Computed values

Calculations on rhombohedral tungsten disulfide with PBE+rVV10L yield a CBM effective mass of 0.56 m0.
With DFT-PBE, we obtain for orthorhombic MoWGeSi3 (Amm2) a bulk elastic modulus of 200 GPa.